Calculated properties

- monoclinic NbHf5TiC7 (Cm, #8), neutral C monovacancy (site 5 of 7), supercell size: 42 atoms: r²SCAN average nearest-neighbor outward relaxation at the defect site 0.092 angstrom, largest displacement magnitude among host-lattice atoms 0.098 angstrom
- (001) orthorhombic In3AsS2 surface (Immm, #71), 11.9 Å thick: PBEsol surface energy 0.56 J m-2
- monoclinic MnScLi2Se4 (P2/m, #10): r²SCAN electronic density of states near the Fermi level (within about 0.4 eV) 0.211 states/eV per atom, electron spin polarization in an energy window around EF 95.20 %, largest single-site spin moment (m_max) 3.955 μ_B
- (10-10) hexagonal Bi2PtSr6 surface (P-62m, #189), 7.6 Å thick: r2SCAN+SOC electronic density of states near the Fermi level (within about 0.2 eV) 0.638 states/eV per atom
- orthorhombic Al2PAs (Pca21, #29): PET-OMat-S (machine-learned potential) E_f -0.39 eV atom⁻¹
- hexagonal Sc4SeS3 (P63/mmc, #194), neutral S monovacancy (site 2 of 2), 48 atoms per supercell, pure elements as reference: PBEsol defect formation energy 4.36 eV
- (10-10) trigonal SnAg6Sr2 surface (P-3m1, #164), 10.3 Å thick: HSE06 calculated E_gap 0.00 eV
- triclinic Zn3HgSSe3 (P1, #1), neutral Hg antisite on the Zn site (next to 2 S and 2 Se), 32 atoms per supercell, pure elements as reference: LDA (remark: doubtful: it includes the strain energy of another functional's geometry) defect formation energy 0.91 eV